Computed values

Formula, Symmetry, Case, Theory, Result
trigonal Al3NPAs, P3m1, "(11-20) face, film thickness 7.3 Å", HSEsol, calculated energy band gap 2.1 eV
B1 lanthanum monotelluride, -, "Y_La, sublattice concentration 1/16", DFT (PBE), cell length a 6.469 Å; mean distance between the dopant and its 6 nearest neighbours 3.153 Å; ΔV/V (per-atom volumes) -0.869 %
wurtzite BP, P63mc, "(10-10) surface, 11.0 Å film", DFT (PBEsol), conduction band minimum below the vacuum level 4.5 eV
trigonal AlBN2, P3m1, at a (0001) biaxial strain of -1%, revPBE, calculated largest energy gap near the Fermi level 3.907 eV; calculated energy gap between occupied and unoccupied states 3.907 eV